Calculated properties

| formula | space group | method | remark | B/G ratio | longitudinal sound velocity [km/s] | speed of sound (transverse waves) [km/s] | mean sound speed [km/s] | Debye temperature θD [K] | lower limit of lattice thermal conductivity [W/mK] |
|---|---|---|---|---|---|---|---|---|---|
| La5Y2In4 | P2/m, no. 10 | r2SCAN meta-GGA | metallic, and in good metals electrons carry most of the heat | 1.95 | 3.37 | 1.86 | 2.07 | 197 | 0.40 |
| Na2UW2O10 | P-1 | r2SCAN meta-GGA | - | 1.74 | 4.01 | 2.29 | 2.54 | 317 | 0.84 |
| Ba3Fe2WO9 | P63mc, no. 186 | r2SCAN+U | - | 2.08 | 5.54 | 3.00 | 3.35 | 417 | 1.1 |
| MgV2Se4 | C2/m, no. 12 | r2SCAN meta-GGA | - | 1.64 | 4.78 | 2.77 | 3.08 | 334 | 0.77 |
| Ba5Bi2 | C2/c, no. 15 | r2SCAN+rVV10 | - | 1.92 | 2.43 | 1.35 | 1.50 | 122 | 0.21 |
| Cu4In | I4/m, no. 87 | r2SCAN meta-GGA | metallic, and in good metals electrons carry most of the heat | 5.39 | 4.24 | 1.64 | 1.85 | 233 | 0.74 |
| LiEu2Si3 | C2/m, no. 12 | r2SCAN meta-GGA | metallic, and in good metals electrons carry most of the heat | 1.26 | 4.74 | 2.94 | 3.24 | 346 | 0.76 |
| BaFe2(P2O7)2 | P-1, no. 2 | r2SCAN+U | - | 1.27 | 5.78 | 3.58 | 3.95 | 493 | 1.3 |
| Ca2Co2Sn2C | C2/m | r2SCAN meta-GGA | metallic, and in good metals electrons carry most of the heat | 2.00 | 4.67 | 2.56 | 2.85 | 316 | 0.75 |
| CaMnIn4S8 | R3m | r2SCAN meta-GGA | - | 4.23 | 4.64 | 1.97 | 2.22 | 231 | 0.58 |
| RhPt2Ga2 | P-3m1, no. 164 | r2SCAN meta-GGA | metallic, and in good metals electrons carry most of the heat | 2.87 | 4.47 | 2.18 | 2.45 | 293 | 0.79 |
| TbMnSi | Pnma, no. 62 | r2SCAN meta-GGA | metallic, and in good metals electrons carry most of the heat | 1.48 | 4.80 | 2.86 | 3.17 | 352 | 0.82 |